DFT results

hexagonal Rh₆LaGeSb₃ in No. 187 was studied in r2SCAN meta-GGA, where its small-sphere absorption in water over the 400–700 nm range equals 14 μm²/μm³ and its small-sphere absorption in water over the 700–1350 nm range equals 4.7 μm²/μm³.
monoclinic PtNb₂Si₂ in No. 12 was studied in r2SCAN meta-GGA, where its calculated bandgap energy equals 0.0 eV.
Within r²SCAN+rVV10, tetragonal MnMgSe₂ in No. 115 is found to have a separation of the two highest valence bands in the VBM spin channel of 0.00 eV.
Within r2SCAN meta-GGA, orthorhombic Zn₁₁Yb₃ in No. 71 is found to have a nearest-neighbour Zn–Zn distance of 2.50 Å and a dNN(Yb–Zn) of 3.00 Å.
gamma-BeNa₂F₄ in No. 62 was studied in r2SCAN meta-GGA, where its conduction-band effective mass equals 0.64 m_0.
Within r2SCAN meta-GGA, monoclinic Er₂HoRb₃O₆ in No. 12 is found to have a splitting of the top two valence bands of 0.00 eV.
LaTiSb2 in P4/nmm was studied in r²SCAN+rVV10, where its logarithmic derivative of the magnetic moment with respect to volume equals 0.60 and its bulk modulus (K) equals 73.2 GPa.
trigonal PtRh₂ in No. 164 was studied in r2SCAN meta-GGA, where its nearest-neighbour Rh–Rh distance equals 2.65 Å and its nearest-neighbour Pt–Pt distance equals 2.72 Å.
LaZnAl in Ima2 was studied in r2SCAN meta-GGA, where its ρλ product along the least favorable axis equals 54.1 ×10⁻¹⁶ Ω m².
rhombohedral RuAcRa₂O₆ in No. 148 was studied in HSE06 hybrid DFT, where its calculated minimum direct band gap equals 2.60 eV.
monoclinic Zn₈PtPd₂ in No. 12 was studied in r2SCAN meta-GGA, where its average net Bader charge per Pd atom equals -0.62 e, its average net Bader charge per Pt atom equals -1.06 e and its average net Bader charge per Zn atom equals 0.29 e.
Within r²SCAN+rVV10, KOsH2Br8 in P-1 is found to have a conduction-band effective mass of 11.00 m_0.
cubic Co₅NiSe₈ in No. 216 was studied in r2SCAN meta-GGA, where its heat of formation equals -0.3 eV per atom.
monoclinic Ir₇Ru₅ in No. 8 was studied in r2SCAN meta-GGA, where its plasma frequency equals 7.68 eV, its Fermi-surface rms average of vF equals 6.09 ×10⁵ m/s, its ρ0λ product equals 5.54 ×10⁻¹⁶ Ω m², its min. plasma freq. equals 7.37 eV, its plasma frequency along the direction where it is highest equals 8.05 eV and its resistivity–mean free path product along the best axis equals 5.19 ×10⁻¹⁶ Ω m².
Within r2SCAN meta-GGA, orthorhombic Ni₂CoFe in No. 65 is found to have a plasma frequency of 6.98 eV, a Fermi-surface rms average of vF of 5.46 ×10⁵ m/s, a ρ0λ product of 7.81 ×10⁻¹⁶ Ω m², a min. plasma freq. of 6.73 eV, a plasma frequency along the direction where it is highest of 7.36 eV and a resistivity–mean free path product along the best axis of 6.66 ×10⁻¹⁶ Ω m².
BaSr3Al8 in R3m was studied in r2SCAN meta-GGA, where its heat of formation equals -0.3 eV per atom.